Q: What does HSE give for Al on In's site near the interface of amorphous HfO2 on amorphous In3GaZn2O8 (3.3 Å into the amorphous In3GaZn2O8 from interface 1) (remark: one site in one model; shallow levels aren't counted; includes a wider rearrangement of the stack)?
A: The stable charge with the Fermi level at the VBM of amorphous In3GaZn2O8 is 2 e and the stable charge with the Fermi level at the CBM of amorphous In3GaZn2O8 is 0.00 e.

Task: estimate the HISS result for missing O atom near the interface of amorphous Al2O3 with amorphous In3GaZn2O8 (site with 1 Ga, 2 In and 1 Zn neighbors in amorphous In3GaZn2O8, 1.4 Å away from interface 2) (remark: one site in one model; shallow levels aren't counted; a lower structure may be missing).
Answer: stable charge with the Fermi level at the VBM of amorphous In3GaZn2O8 2 e and stable charge with the Fermi level at the CBM of amorphous In3GaZn2O8 0.00 e